DFT results

compound & symmetry & method & result \\
\hline
Zn$_3$PbSSe$_3$ & P3m1 & hybrid DFT (HSE06) & crystallographic density D$_x$ 5.468 g/cm3; mean NN distance 2.490 angstrom; lattice parameter a 4.027 angstrom; lattice parameter c 14.54 angstrom; mean distance between the lead site and the 4 closest atoms 2.938 angstrom \\
Ag$_4$NaCl$_5$ & I4/mmm & hybrid DFT (HSE06) & lattice parameter a 3.969 angstrom; lattice parameter c 28.04 angstrom; crystallographic density D$_x$ 4.750 g/cm3; mean NN distance 2.797 angstrom; distance from sodium to the closest atom in its first coordination shell 2.806 angstrom; longest Na–neighbour distance in the first coordination sphere 2.825 angstrom \\